Simulation summary

Formula & System & Functional & Remark & Ea,app (from the gas-phase reactant) [eV] \\
\hline
surface decomposition of SiCl₂F₂* to SiClF₂* + Cl* on the Si termination of TaSi₂(10-12) & - & RPBE//rev-vdW-DF2 & - & 1.11 \\
dissociation of adsorbed SiHBr₃ into adsorbed SiHBr₂ and Br on Mo(110) & - & RPBE//rev-vdW-DF2 & it probably has a faster way to split & 0.34 \\
CH₃CH(CH₃)OH(ad) → CH₃CH(CH₂)OH(ad) + H(ad) on EtCp/Ru(0001) (EtCp precoverage 1.9 × 10¹⁴ cm⁻²) & 1.59 nm² cell & optB88-vdW//rev-vdW-DF2 & the same calculation in rev-vdW-DF2 missed its lab check on clean surfaces' barriers; any barrier to entering the layer is left out & 0.12 \\
decomposition of adsorbed SiCl₄ to adsorbed SiCl₃ and adsorbed Cl on silicon-terminated TiSi(210) (indexed with b < c < a) & - & RPBE//rev-vdW-DF2 & - & 0.74 \\
dissociation of SiI₃OC(CH₃)(CHC(CH₃)(O))* into SiI₂OC(CH₃)(CHC(CH₃)(O))* and I* on Si-terminated PtSi(011) (lattice parameters b < a < c) & - & rev-vdW-DF2 & this method missed its lab check; the barrier may be too low, as DFT didn't follow the whole path & -2.68 \\
dissociation of adsorbed N₂O into adsorbed NO and N on Ni(111) & - & RPBE//rev-vdW-DF2 & - & 0.70 \\
the reaction CH3NH2* → CH3* + NH2* on Al-terminated RuAl(100) & - & RPBE//rev-vdW-DF2 & - & 1.19 \\
reaction Al(acac)I2* → Al(acac)I* + I* on Al-terminated θ-CuAl2(001) & acac: acetylacetonate & r2SCAN+rVV10//rev-vdW-DF2 & the same calculation in rev-vdW-DF2 missed its lab check & -2.25 \\
surface decomposition of SiHI₃* to SiI₃* + H* on the Si termination of NbSi₂(10-12) & - & optB88-vdW//rev-vdW-DF2 & the same calculation in rev-vdW-DF2 missed its lab check; the path may rise further; only an estimate, as no saddle converged & -1.31 \\
dissociation of adsorbed BF₃ into adsorbed BF₂ and F on Ir(111) & - & RPBE//rev-vdW-DF2 & - & 1.25 \\
AlI₃* → AlI₂* + I* on Al/Co-terminated CoAl(110) & - & RPBE//rev-vdW-DF2 & it probably has a faster way to split & -1.98 \\
C₂H₆(ad) → 2 CH₃(ad) on RuSi(110) (CsCl type, Ru/Si-terminated) & - & RPBE//rev-vdW-DF2 & - & 3.16 \\
CH₃OH(ads) → CH₂OH(ads) + H(ads) on Rh(111) at a CH₂CHCH₂ precoverage of 3.0 nm⁻² & 1.01 nm² cell & r2SCAN+rVV10//rev-vdW-DF2 & the same calculation in rev-vdW-DF2 missed its lab check on clean surfaces' barriers; any barrier to entering the layer is left out; the slab's lower magnetic state isn't used & 0.04 \\
reaction C6H6* → cyclo[CCHCHCHCHCH]* + H* on Si-terminated tetragonal WSi2(112) & - & RPBE//rev-vdW-DF2 & - & 1.06 \\
the reaction cyclo[CH(SiI3)CHCHCHCH]* → (Cp)* + SiI3* on Sc/Si-terminated ScSi(010) (axes c < a < b) & - & r2SCAN+rVV10//rev-vdW-DF2 & the same calculation in rev-vdW-DF2 missed its lab check; it probably has a faster way to split; only an estimate, as no saddle converged; a reactant or product has no intact minimum & -1.44 \\
SiH₃OC(CH₃)(CHC(CH₃)(O))* → acac* + SiH₃* on Co/Si-terminated CoSi₂(110) & acac: acetylacetonate & RPBE//rev-vdW-DF2 & it probably has a faster way to split & 0.92 \\
reaction TaCp(CO)4* → Ta(cyclo[CCHCHCHCH])(CO)4* + H* on Al-terminated Al3Ta(110) & - & RPBE//rev-vdW-DF2 & - & 2.12 \\
dissociation of adsorbed SiH₃Cl into adsorbed SiH₃ and Cl on O-covered, Si-terminated tetragonal MoSi₂(112) (12.1 O nm⁻²) & 1.24 nm² cell & RPBE//rev-vdW-DF2 & the layer has a lower arrangement that the search missed; the surface itself rearranges; may include a further rebuilding of the surface & 1.53 \\
cyclo[CH₂CH₂CH₂CH₂CH₂CH₂CH₂CH₂]* → cyclo[CH₂CH₂CH₂CH₂CH₂CH₂CH₂CH]* + H* on Si-terminated IrSi(011) (b < a < c) & - & RPBE//rev-vdW-DF2 & - & 1.42 \\
transfer of one I atom from adsorbed cyclo[C(CH₂CH₃)(SiI₃)CHCHCHCH] to the surface, giving cyclo[C(CH₂CH₃)(SiI₂)CHCHCHCH]*, on the silicon-terminated (111) facet of NiSi₂ & - & RPBE//rev-vdW-DF2 & the barrier may be too low, as DFT didn't follow the whole path & 1.43 \\
the reaction SiH3F* → SiH2F* + H* on Si/Ti-terminated Ti5Si3(0001) & - & rev-vdW-DF2 & this method missed its lab check; the saddle has no imaginary mode on a rigid slab; the program warned about an electronic state; the barrier may be too low, as DFT didn't follow the whole path; it probably has a faster way to split; the saddle is mainly another motion than the bond's breaking & -2.02 \\
H–I bond cleavage in adsorbed HI on Cu(111), leaving H* and I* & - & RPBE//rev-vdW-DF2 & the path may rise further; only an estimate, as no saddle converged & 0.16 \\
reaction SiBr3I* → SiBr2I* + Br* on Si-terminated ZrSi2(021) (axes c < a < b) & - & RPBE//rev-vdW-DF2 & the path may rise further; only an estimate, as no saddle converged & 0.24 \\
C₂H₂* → CHC* + H* on Hf/N-terminated HfN(100) & - & rev-vdW-DF2 & this method missed its lab check & -0.87 \\
reaction AlI* → Al* + I* on Al/Ni-terminated NiAl(110) precovered with 3.2 I per nm² & 0.94 nm² cell & optB88-vdW//rev-vdW-DF2 & the same calculation in rev-vdW-DF2 missed its lab check on clean surfaces' barriers; the barrier may be too high, as the path starts above the reactants' lowest state; any barrier to entering the layer is left out; an earlier saddle may be higher & -1.29 \\
the reaction NH3* → NH2* + H* on Mo/N-terminated β-Mo2N(001) & - & r2SCAN+rVV10//rev-vdW-DF2 & the same calculation in rev-vdW-DF2 missed its lab check & -0.19 \\